Computed values

MnSb3 (space group Im-3) by r²SCAN -> magnetic moment 0.00 μB/atom
NaLiLu2(NO3)8 (space group P1) by HSE -> magnetic moment 0.00 μB/atom
Ni2Si3P (space group Pn-3m) by r²SCAN -> magnetic moment 0.00 μB/atom
Fe2SeS2 (space group P-1) by r2SCAN+rVV10 -> magnetic moment 0.09 μB/atom
Ba6CeO8 (space group Fm-3m) by HSE -> magnetic moment 0.00 μB/atom
NbFe2Rh3 (space group P4/mmm) by r²SCAN (remark: the magnetic order is undecided) -> magnetic moment 1.01 μB/atom
Li4Mg2ZnNb2S9 (space group C2/m) by r²SCAN -> magnetic moment 0.00 μB/atom
TiV3Co2AlB12 (space group Imm2) by r²SCAN -> magnetic moment 0.00 μB/atom
Ca2NiAg (space group Pnma) by r²SCAN (remark: the magnetic order is undecided) -> magnetic moment 0.06 μB/atom
Pr2Co2O7 (space group Fd-3m) by r2SCAN+U (remark: 4f moments left out) -> magnetic moment 0.00 μB/atom
NbO2F (space group P4mm) by r²SCAN -> magnetic moment 0.00 μB/atom
Sr2MgRhO6 (space group I4/m) by HSE -> magnetic moment 0.00 μB/atom